| compound | case | method | remark | XPS chemical shift of Ni 2p3/2 from the substrate component [eV] |
|---|---|---|---|---|
| clean NiSi(010) (Pnma setting, b the shortest axis) | surface Ni atom (bonded to 6 Si; 2.0 Å below the surface's top heavy atom; one of 4 alike) | PBEsol ΔSCF on r2SCAN+rVV10 geometries | its lab check passed, but had no case like this; the thin slab distorts; the surface is metastable, as it has a lower form | -0.17 |